DFT results

Ni6Ge2Si (P-62m, #189), no spin
functional: DFT-r2SCAN
formation energy: -0.36 eV per atom

Rb2CoI4 (P2_1/m, #11)
functional: DFT-PBE
formation energy: -0.91 eV per atom